compound & symmetry & method & density of electronic states g(E) within roughly 0.4 eV on either side of the Fermi level [states/eV per atom] \\
\hline
orthorhombic NaYIr$_5$Ag$_5$ & Cmm2 & PBE+rVV10L & 0.633 \\